Calculated properties

1. interstitial boron at the Σ = 5 (310)[001] symmetrical tilt grain boundary in fluorite-type CoSi2, most stable solute configuration, Γ = 1/0.89 atoms/nm²: r²SCAN distance between the boron solute and its closest silicon neighbor 2.04 angstrom, distance between the boron solute and its closest cobalt neighbor 2.11 angstrom, B solute charge from Bader analysis -1.61 e, Voronoi volume of the B solute 10.2 Å³
2. SrRu4Sb12 (Im-3), r2SCAN structure: PBEsol ballistic conductance per unit area across the (001) plane 0.145 ×10¹⁵ S/m², ballistic conductance per unit area across the (110) plane 0.151 ×10¹⁵ S/m², ballistic conductance per unit area across the (111) plane 0.154 ×10¹⁵ S/m²
3. SiO2-covered Si(001) (model #3), O atom (bonded to 2 Si at 1.60 Å with an angle of 162°; 3.2 Å from the defect's centre; 2.2 Å into the amorphous SiO2 from the interface) at a Si dangling bond (backed by three Si) with added F (charge 0; 0.1 Å into the Si from the interface) in a stack: PBEsol ΔSCF on HSE06 geometries (remark: atoms' shifts narrowly missed their lab check; one small model of the interface) EB − ⟨EB⟩ for O 1s (average taken inside the amorphous SiO2 without the defect) -0.18 eV, initial-state term of the O 1s XPS chemical shift, measured from the mean peak position within the amorphous SiO2 layer of the model without the defect -0.03 eV, total minus initial-state O 1s BE shift, both measured from the mean line inside the amorphous SiO2 with the defect absent -0.15 eV
4. FeB-type hafnium monosilicide, r2SCAN-optimized geometry with lattice parameters b < c < a: HSE06 + Boltzmann transport with a constant mean free path (remark: not checked against measurements) transverse orbital magnetoresistance Δρ/ρ at Bλ = 100 T nm (averaged over three axes) 4.6 %, transverse orbital magnetoresistance Δρ/ρ at Bλ = 1000 T nm (averaged over three axes) 140 %, relative resistivity change from orbital motion in a longitudinal magnetic field, averaged over three axes at Bℓ = 100 T nm 2.1 %, relative resistivity change from orbital motion in a longitudinal magnetic field, averaged over three axes at Bℓ = 1000 T nm 39 %
5. clean Cu(111) surface, surface Cu atom (bonded to 9 Cu, and to Cl of the adsorbate; level with the adsorbate-free surface's top heavy atom; one of 4 alike) beside intact adsorbed MoCl5, 1.14 nm⁻² coverage: r²SCAN on r²SCAN+rVV10 geometries Cu Bader charge (ground state) 0.14 e
6. amorphous InZnO_x (In/Zn = 1/1), In atom (bonded to 6 O at 2.12 to 2.34 Å) (the higher in coupling of 2 such), undefected host, quenched structure no. 4: r²SCAN with semicore states (remark: such values missed their lab check, which had only other elements; a learned potential made the glass; the sign means little, as η is near 1) ¹¹⁵In quadrupole coupling C_Q (eQV_zz/h) 206 MHz
7. amorphous InGaZnO_x (In/Ga/Zn molar ratio 3/1/2), In atom (bonded to 4 O; 3.67 Å from the defect) at an O vacancy (charge 0; the missing O was bonded to 1 In, 1 Ga and 2 Zn; nearest metals In at 1.4 Å, Zn at 1.8 Å, Zn at 2.6 Å, Ga at 3.0 Å and Ga at 3.6 Å): r²SCAN (remark: such values missed their lab check, which had only other elements; a learned potential made the glass) ¹¹⁵In quadrupole coupling C_Q (eQV_zz/h) 265 MHz, electric-field-gradient (EFG) asymmetry η 0.33
8. oxidative addition Ni(CO)3(g) + SiH2Cl2(g) → NiH(SiHCl2)(CO)3(g): ωB97X-D3(BJ) Ni partial charge in the first reactant (Hirshfeld scheme) -0.04 e, r(Si-H) for the reacting bond of reactant 2 1.47 angstrom, MBO of the reacting Si–H bond in reactant 2 0.94, Hirshfeld atomic charge q(Si) in the second reactant 0.35 e
9. gaseous AsH(NH2), name: amidohydridoarsenic: binary-encounter-Bethe (BEB) theory on Hartree-Fock orbitals with an ωB97M-V threshold (remark: not checked against measurements) Maxwellian electron-impact ionization rate coefficient at Te = 2 eV 5e-16 m³/s, Maxwellian electron-impact ionization rate coefficient at Te = 3 eV 2.8e-15 m³/s, Maxwellian electron-impact ionization rate coefficient at Te = 5 eV 1.4e-14 m³/s, Maxwellian electron-impact ionization rate coefficient at Te = 10 eV 5.9e-14 m³/s
10. a-HfO2 (6.7 OH/nm²), reaction O-H* + HfCp2Me2 → O-Hf(C5H5)2Me* + CH4 (HfCp2Me2 = bis(cyclopentadienyl)dimethylhafnium) at a full inhibitor layer of trimethoxy(propyl)silane (bound by Si(nPr)(OMe)3 + H* → SiC5H13O2* + CH4O; 2.5 per nm²), 1.19 nm² surface unit cell: r²SCAN+rVV10 (remark: not checked against measurements; from a constrained structure, not a true saddle; one patch of a glass that a learned potential made) ΔE‡ relative to the separated reactants 3.03 eV, ETS − EIS, with the adsorbed state as initial state (IS) 3.69 eV, ΔETS = ETS(with inhibitor) − ETS(without inhibitor), best site on each surface 3.46 eV
11. TiN (100), bare, reaction Mo(NtBu)2(NMe2)2 → Mo(NtBu)2(NMe2)* + NMe2* (Mo(NtBu)2(NMe2)2 = bis(tert-butylimido)bis(dimethylamido)molybdenum) at a full inhibitor layer of butanal (bound by butanal → C4H7O* + ½ H2; 5.6 per nm²), less one molecule per cell,, 1.78 nm² surface unit cell: optB88-vdW//r²SCAN+rVV10 (remark: not checked against measurements; an unconfirmed saddle) ΔE‡ relative to the separated reactants 1.26 eV, ETS − EIS, with the adsorbed state as initial state (IS) 2.34 eV, ΔETS = ETS(with inhibitor) − ETS(without inhibitor), best site on each surface 3.88 eV
12. gas-phase protonolysis TS for IrF6 + HN(CH3)2 → Ir(N(CH3)2)F5 + HF, quartet path: ωB97X-D3(BJ) Ir-F distance (breaking bond) 2.68 angstrom, Mayer bond order (MBO) of the Ir–F bond being broken 0.17, H-N distance (breaking bond) 1.58 angstrom, Mayer bond order (MBO) of the H–N bond being broken 0.12, incipient Ir–N bond distance 2.73 angstrom, Mayer bond order of the forming Ir-N bond 0.18
13. chlorine-passivated Si0.5Ge0.5(100)-2×1 surface with a single Cl bonded to every dimer atom, etch step (*GeCl)(*Si)2SiCl + HCl(g) → (*Si)2SiCl2 + *GeHCl (HCl breaking the Si-Ge dimer bond), scission of the 2.47 Å bond at the Si center initially coordinated by one Cl (2.05 Å), two Si (2.34, 2.36 Å) and one Ge (2.47 Å), 1.22 nm² cell: transition-state theory on RPBE//r²SCAN+rVV10 (remark: r2SCAN+rVV10 missed its lab check on barriers; one random arrangement of the alloy) log10 of the reaction rate per free site in s⁻¹ from the gas phase at 1 Torr and 25 °C -34.5, log10 of the reaction rate per free site in s⁻¹ from the gas phase at 1 Torr and 250 °C -18.4, log10 of the reaction rate per free site in s⁻¹ from the gas phase at 1 Torr and 600 °C -9.7
14. am-SiO2 with a surface concentration of 4.1 Si-CH3 moieties per nm², C atom (bonded to H, O and 2 C) of intact adsorbed AlMe2(OiPr), 0.69 nm⁻² coverage: r²SCAN ΔSCF on r²SCAN+rVV10 geometries (remark: its lab check passed, but had no case like this; one small patch, and a learned potential made the glass) C 1s XPS binding energy referred to the vacuum level of the surface before adsorption and calibrated to a single measured peak 291.73 eV
15. POF3* on Mo(110): r²SCAN+rVV10//rev-vdW-DF2 (remark: the same calculation in rev-vdW-DF2 missed its lab check) adsorbate binding energy (negative = attractive) -1.90 eV, formation energy relative to H2O(g), PH3(g), HF(g) and H2(g) -3.94 eV
16. clean Ru(0001) surface, reaction HfCp(NMe2)3 → C11H22HfN3* + H* (by C-H scission; HfCp(NMe2)3 = (cyclopentadienyl)tris(dimethylamido)hafnium) at a full inhibitor layer of acetylacetone (enol) (bound by Hacac → C5H7O2* + ½ H2; 2.5 per nm²), less one molecule per cell,, 10 Pa gas pressure, 1.57 nm² cell: transition-state theory on optB88-vdW//r²SCAN+rVV10 (remark: not checked against measurements; with estimated vibrations) base-10 logarithm of the unimolecular rate constant from the adsorbed state in s⁻¹ at 250 °C 3.4